DFT results

compound; space group; theory; result
CaPaWO6; P-31c, #163; r2SCAN shifted to the HSE06 gap; "index of refraction at 589 nm for light polarized perpendicular to the c-axis 2.65; c-axis refractive index at 589 nm 1.86"
C18H18ClN3O4; P1; r2SCAN+rVV10 shifted to the HSE06 gap; "index of refraction at 41° to the a-axis for a wavelength of 589 nm 1.65; n(589 nm) at 51° from c 1.79; n(589 nm) at 41° from c 1.98"
DyBi2O4Br; P4/mmm, #123; r2SCAN shifted to the HSE06 gap; "index of refraction at 589 nm for light polarized perpendicular to the c-axis 2.40; c-axis refractive index at 589 nm 2.30"
Ga2AlCrS6; C2/c, #15; r2SCAN shifted to the HSE06 gap; "refractive index along the a axis at 589 nm 2.76; n(589 nm, E ⊥ ab) 2.81; refractive index nb at 589 nm 2.83"
Sr2PtCl8; C2/m, #12; r2SCAN+rVV10 shifted to the HSE06 gap; "refractive index nb at 589 nm 1.90; index of refraction at 8° to the a-axis for a wavelength of 589 nm 1.91; refractive index approximately perpendicular to (001) at a wavelength of 589 nm 1.96"
NaLi2YAs2; P-3m1; r2SCAN shifted to the HSE06 gap; "index of refraction at 589 nm for light polarized perpendicular to the c-axis 3.88; c-axis refractive index at 589 nm 4.43"
Na2GaRhO4; P2/m, #10; r2SCAN shifted to the HSE06 gap; "n(589 nm, E ⊥ ab) 1.93; refractive index along the a axis at 589 nm 2.14; refractive index nb at 589 nm 2.14"
parsonsite (Pb2UO2(PO4)2); -; r2SCAN shifted to the HSE06 gap; "n(589 nm) at 30° from c 1.85; index of refraction at 34° to the a-axis for a wavelength of 589 nm 1.86; refractive index at 589 nm for light polarized at 16° to b 1.92"
Na2Li2NiTeO6; C2, #5; r2SCAN+U shifted to the HSE06 gap; "n(589 nm, E ⊥ ab) 1.79; refractive index nb at 589 nm 1.82; index of refraction at 3° to the a-axis for a wavelength of 589 nm 1.84"
KTl2In3Cl6; C2/m, #12; r2SCAN+rVV10 shifted to the HSE06 gap; "n(589 nm) at 44° from c 2.22; refractive index nb at 589 nm 2.23; index of refraction at 25° to the a-axis for a wavelength of 589 nm 2.23"
RbNa2PtF8; P2/m; r2SCAN shifted to the HSE06 gap; "n(589 nm) at 5° from c 1.47; refractive index nb at 589 nm 1.50; index of refraction at 589 nm approximately perpendicular to the bc-plane 1.60"
Rb2NpPuSe4; P2/m, #10; r2SCAN+rVV10 shifted to the HSE06 gap; "refractive index approximately perpendicular to (001) at a wavelength of 589 nm 2.28; refractive index nb at 589 nm 2.74; index of refraction at 5° to the a-axis for a wavelength of 589 nm 3.23"
V2O3 (vanadium trioxide); Iba2, #45; r2SCAN+U shifted to the HSE06 gap; "refractive index along the a axis at 589 nm 2.34; refractive index nb at 589 nm 2.39; c-axis refractive index at 589 nm 2.41"
C19H16FN3O; P-1, #2; r2SCAN+rVV10 shifted to the HSE06 gap; "refractive index at 589 nm for light polarized at 14° to b 1.58; index of refraction at 29° to the a-axis for a wavelength of 589 nm 1.90; n(589 nm) at 29° from c 2.36"
RbDyMgTe3; Cmcm; r2SCAN+rVV10 shifted to the HSE06 gap; "refractive index along the a axis at 589 nm 2.81; refractive index nb at 589 nm 2.54; c-axis refractive index at 589 nm 2.70"
SmAlO3; Pnma; r2SCAN shifted to the HSE06 gap; "refractive index along the a axis at 589 nm 1.98; refractive index nb at 589 nm 1.96; c-axis refractive index at 589 nm 2.00"
InTiTaO6; P-31c, #163; r2SCAN shifted to the HSE06 gap; "index of refraction at 589 nm for light polarized perpendicular to the c-axis 2.28; c-axis refractive index at 589 nm 2.12"
MnSb3(PO4)6; P1, #1; r2SCAN+U shifted to the HSE06 gap; "refractive index at 589 nm for light polarized at 57° to b 1.64; n(589 nm) at 16° from c 1.67; index of refraction at 15° to the a-axis for a wavelength of 589 nm 1.68"
Ni3Sn2V(PO4)6; R3; r2SCAN+U shifted to the HSE06 gap; "index of refraction at 589 nm for light polarized perpendicular to the c-axis 1.83; c-axis refractive index at 589 nm 1.89"
MnAl2I4Br4; C2/m, #12; r2SCAN+U+rVV10 shifted to the HSE06 gap; "index of refraction at 44° to the a-axis for a wavelength of 589 nm 1.94; refractive index nb at 589 nm 2.00; n(589 nm) at 39° from c 2.03"
CeY3(BO3)4; R32, #155; r2SCAN+U shifted to the HSE06 gap; "index of refraction at 589 nm for light polarized perpendicular to the c-axis 1.71; c-axis refractive index at 589 nm 1.66"
SrNi2(PO4)2·2H2O; C2/m, #12; r2SCAN+U shifted to the HSE06 gap; "refractive index nb at 589 nm 1.69; index of refraction at 18° to the a-axis for a wavelength of 589 nm 1.70; n(589 nm) at 43° from c 1.73"
C6H8KN5O2; C2/c, #15; r2SCAN+rVV10 shifted to the HSE06 gap; "n(589 nm) at 11° from c 1.47; index of refraction at 15° to the a-axis for a wavelength of 589 nm 1.80; refractive index nb at 589 nm 1.92"
TlSeO3; P21/c, #14; r2SCAN shifted to the HSE06 gap; "refractive index nb at 589 nm 2.12; index of refraction at 60° to the a-axis for a wavelength of 589 nm 2.19; n(589 nm) at 27° from c 2.25"